HSE06 predicts that ordered CuAlTe₀.₅S₁.₅(111̄) (C2) (terminated by CuAlTeS over Cu, from the bulk band edges) has a VBM depth below vacuum of 6.18 eV.